Computed values

The recoil ejection of Hf from the surface of amorphous HfO₂ loaded with 2.5 nm⁻² HCl, starting from the bare surface (0 K, 1.19 nm² cell, Hf kicked outward along the normal, 5 Hf-O and 2 Hf-Cl bonds to the surface, 1.56 Å below the topmost atom) was studied in HSE06 on r²SCAN geometries (remark: not checked against measurements; a learned potential made the glass), where its rigid dissociation energy for loss of neutral Hf (no atoms relaxed) equals 23.67 eV. Within rev-vdW-DF2, ring-opening reaction of cyclo[C(C)CHCHCHCH]* to adsorbed CHCHCHCHCC over Rh(100) (remark: this method missed its lab check) is found to have an activation barrier relative to the adsorbed reactant of 0.81 eV. Within HSE06 hybrid DFT, Rh on Y's site in YAG (Y3Al5O12) (space group Ia-3d) is found to have an E_ZPL (electron capture, initial charge 0) of 3.44 eV, a structural relaxation energy after a defect of charge 0 captures an electron of 1.50 eV, an average phonon energy ⟨ħω⟩ for electron trapping at a defect of charge 0 of 68 meV, a lower-bound estimate of the Huang–Rhys parameter S for electron trapping in charge state 0 of 22.2, a classical CC-diagram barrier to nonradiative electron trapping by a defect of charge 0 of 0.63 eV and a PL peak position for radiative electron capture by the 0 charge state of 1.95 eV. Within LAK with a full core hole on r²SCAN geometries, an O atom (neighbours Zn at 1.90 Å (which has 4 O), Zn at 1.93 Å (4 O), In at 2.14 Å (5 O)) in a-InGaZnO (In:Ga:Zn = 1:1:2) (quenched, defect-free, sample ID 5, 1 eV broadening applied, energy calibrant: measured ZnO peak) (remark: such values missed their lab check; a learned potential made the glass) is found to have an O K-edge XANES onset energy at σ = 0.25 Mb of 531.08 eV, an absorption-weighted mean photon energy ⟨E⟩ at the O K edge from 528 to 548 eV of 538.13 eV, an oxygen K-edge absorption peak energy (1st of 2 peaks) of 534.1 eV and an O K-edge photoabsorption peak location (no. 2 of 2) of 536.9 eV.